Crystal; Symmetry; Theory; Result
titanium monoselenide; Pnma, no. 62; HSE; calculated energy band gap 0.00 eV
Sr2YAgF8; I4/mmm; r²SCAN; electron effective mass 0.61 m_0